DFT results

Calculations on TS2 (aqueous In–O cleavage by HF2⁻, InF2(H2O)-OIn(OH)2(H2O) cluster model of In2O3) (3 further explicit waters, etchant at 1 mol/L, a path on which the metal first binds the new group; at this point: In-F forms) with B3LYP-D4/C-PCM yield a In-O distance (bond to the leaving group) of 2.158 Å, a magnitude of the imaginary frequency of 78 cm-1, a In-F distance (forming bond) of 2.999 Å and an angle between the forming bond and the bond to the leaving group of 85 degrees.

With B3LYP-D4/C-PCM, we obtain for the fourth transition state in the aqueous cleavage of the In-O bond of In(OH)2(H2O)-OZn(OH)(H2O)2 (a cluster model of an oxide of In, Ga, Zn or Sn, such as IGZO or ITO) by H2O2 (keeping its O-O bond) (3 further explicit waters, etchant at 1 mol/L, a path on which the metal first binds the new group; at this point: In-O breaks) a In-O distance (bond to the leaving group) of 3.187 Å and a magnitude of the imaginary frequency of 100 cm-1.

With ωB97X-D3(BJ), we obtain for gaseous In(OMe)⁻ (doublet, anion of: methoxoindium) (remark: more diffuse functions might bind the anion more) a In-O distance of 2.103 Å.

Calculations on the third transition state in the aqueous cleavage of the In-O bond of In(OH)2(H2O)-OSn(OH)3 (a cluster model of an oxide of In, Ga, Zn or Sn, such as IGZO or ITO) by oxalic acid (3 further explicit waters, etchant at 1 mol/L, a path on which the metal first binds the new group; at this point: In-O breaks) with B3LYP-D4/C-PCM yield a In-O distance (bond to the leaving group) of 2.814 Å and a magnitude of the imaginary frequency of 92 cm-1.

With B3LYP-D4/C-PCM, we obtain for the second transition state in the aqueous cleavage of the In-O bond of In(OH)2(H2O)-OIn(OH)2(H2O) (a cluster model of In2O3) by H2PO4⁻ (3 further explicit waters, etchant at 1 mol/L, a path on which the metal first binds the new group; at this point: In-O forms and H transfer) a In-O distance (bond to the leaving group) of 2.203 Å, a magnitude of the imaginary frequency of 583 cm-1, a In-O distance (forming bond) of 2.371 Å and an angle between the forming bond and the bond to the leaving group of 93 degrees.

Calculations on the second transition state in the aqueous cleavage of the In-O bond of In(OH)2(H2O)-OZn(OH)(H2O)2 (a cluster model of an oxide of In, Ga, Zn or Sn, such as IGZO or ITO) by HF with H3O⁺ (3 further explicit waters, etchant at 1 mol/L, its parts already together, a path on which the metal first binds the new group; at this point: 2 H transfers) with B3LYP-D4/C-PCM yield a In-O distance (bond to the leaving group) of 2.364 Å and a magnitude of the imaginary frequency of 824 cm-1.

With B3LYP-D4/C-PCM, we obtain for the intermediate in the aqueous cleavage of the In-O bond of In(OH)2(H2O)-OGa(OH)2(H2O) (a cluster model of an oxide of In, Ga, Zn or Sn, such as IGZO or ITO) by HCl (3 further explicit waters, etchant at 1 mol/L, its parts already together, a path on which the metal first binds the new group; at this point: with the bond whole and a new group other than water on the metal) a In-O distance (bond to the leaving group) of 2.213 Å, a In-Cl distance (new bond) of 2.473 Å and an angle between the new bond and the bond to the leaving group of 174 degrees.

With B3LYP-D4/C-PCM, we obtain for the second TS in the aqueous In-O bond-breaking reaction between HF and the In(OH)F(H2O)-OIn(OH)2(H2O) cluster model of In2O3 (3 further explicit waters, etchant at 1 mol/L, a path on which the metal first binds the new group; at this point: In-O breaks) a In-O distance (bond to the leaving group) of 3.053 Å and a magnitude of the imaginary frequency of 102 cm-1.

Calculations on the transition state in the aqueous cleavage of the In-O bond of In(OH)F(H2O)-OIn(OH)2(H2O) (a cluster model of In2O3) by OH⁻ (3 further explicit waters, etchant at 1 mol/L, hydrolysis; at this point: In-O breaks) with B3LYP-D4/C-PCM yield a In-O distance (bond to the leaving group) of 2.982 Å and a magnitude of the imaginary frequency of 100 cm-1.

With ωB97X-D3(BJ), we obtain for gaseous InO2⁺ (singlet, cation of: indium dioxide) (remark: a ground state's spin is unsure) a In-O distance (center to ligand) of 1.929 Å and a O-In-O angle of 180 degrees.

Calculations on gaseous In(O)Me (name: methyloxoindium) with ωB97X-D3(BJ) yield a In-O distance of 1.820 Å, a In-C distance of 2.091 Å and a C-In-O angle of 180 degrees.

With ωB97X-D3(BJ), we obtain for gaseous InOF (name: fluorooxoindium) a In-O distance of 1.820 Å, a In-F distance of 1.903 Å and a F-In-O angle of 180 degrees.